First-principles data

PBEsol gives a neutral hydrogen interstitial in beta-lithium nitride (supercell of 24 atoms) a greatest distance moved by any host atom of 0.090 Å.
Measurements on Ge (Fd-3m) find a = 5.65 Å (experimental reference value) and a density of 5.35 g/cm³ (diamond cubic, given as specific gravity). r²SCAN predicts that diamond-cubic Ge (Fd-3m) has a cell length a of 5.673 Å, a density of 5.283 g/cm3, a mean nearest-neighbour (NN) spacing of 2.457 Å and a shortest distance between non-H atoms of 2.457 Å.
PBEsol gives scheelite-type potassium pertechnetate an ε_∞ (isotropic average) of 2.820, a polarization-averaged long-wavelength refractive index of 1.679 and a linear birefringence (e-ray index minus o-ray index) of 0.047.
PBEsol gives the (0 0 1) surface of rock-salt indium nitride (Fm-3m) (slab thickness = 13.9 Å) a surface energy γ of 0.93 J m-2.
PET-OMat-S (machine-learned potential) predicts that In2GaAs3 (I-4m2) has a formation energy from the elements of -0.25 eV atom⁻¹.
EAM (force field) gives Fe8 Mo1 Ti1 W2 (P3m1) a G_VRH of 92.11 GPa, a Young's modulus (Voigt–Reuss–Hill average) of 242.2 GPa, an elastic constant C11 of 355.3 GPa, an elastic constant C12 of 154.4 GPa, an elastic constant C13 of 149.5 GPa and an elastic constant C33 of 347.4 GPa.
PBE gives the (11-20) surface of Mg1 O2 Zn1 (R-3m) (slab thickness = 4.6 Å) an electron affinity (EA) of 4.14 eV.
PBEsol gives the (0 0 1) surface of O4 Ru1 W1 (P-42_1m) (slab thickness = 17.0 Å) (remark: doubtful: the gap is so narrow that the bands may be crossed or inverted) a computed E_g (direct) of 0.124 eV.
rVV10 gives a sheet of S4 Sn1 Ti1 (P2/m) (2 ML) a WF of 6.47 eV.
r²SCAN predicts that a neutral Ti vacancy (site 1 of 3) in Ti3MoSi4 (Pmmm) (under -1.5% of biaxial strain in the (010) plane (on the ordered crystal's own axes), 32-atom cell) has an average DOS within approximately ±0.4 eV of the Fermi level of 0.544 states/eV per atom.
As measured, SiO2 (amorphous) has an ionisation energy of 9.4 eV. PBEsol predicts that the (1 0 0) surface of silica (SiO2) (I4_1/amd) (slab thickness = 5.3 Å) has a valence band maximum below the vacuum level of 6.93 eV.
PBEsol gives a sheet of vanadium disulfide (VS2) an average DOS within approximately ±0.4 eV of the Fermi level of 0.544 states/eV per atom, a spin polarisation near the Fermi level of -3.61 % and a max. atomic spin moment m_s of 0.657 μB.
PBEsol+D3(BJ) predicts that a sheet of Ga4 In2 S5 Se1 (Cm) (2 ML) (remark: doubtful) has a valence band maximum below the vacuum level of 5.76 eV.
Experiment gives Ni3 Sn2 (γ) a formation enthalpy of -192.3 kJ/mol. r²SCAN gives Ni3 Sn2 (Pnma) a formation energy from the elements of -0.22 eV atom⁻¹.
r2SCAN0 gives Al6 Ga1 N8 Sc1 (P1) (remark: doubtful: it includes the strain energy of another functional's geometry) a formation energy referenced to the Cm phases of GaAl3N4 and ScAl3N4 of 5.244 meV/atom.
PET-MAD-S 1.6 (machine-learned potential) predicts that the (0 1 0) surface of Ta1 W1 (Cmmm) (slab thickness = 4.6 Å) has a surface energy γ of 2.97 J m-2.